Computed values

the Sr5N2Se2 (110) surface (C2/m) (thickness t = 9.2 Å) was studied in DFT-LDA, where its electron affinity χ equals 3.19 eV.

Ti substituting for In (site 2 of 3) in In3Ga5P7Sb (Pm) (1 in 6) was studied in TPSSh, where its calculated largest energy gap near the Fermi level equals 0.922 eV, its calculated occupied-unoccupied gap equals 0.922 eV, its total magnetic moment per cell equals 1 μB and its maximum local spin moment equals 0.787 μB.

Within optB86b-vdW, Ti2W2AlC3 (P63mc) is found to have an average DOS within approximately ±0.4 eV of the Fermi level of 0.292 states/eV per atom.

Within r²SCAN, the (001) surface of ScBiO4 (P2/c) (5.3 Å film) is found to have an ionization energy of 7.31 eV.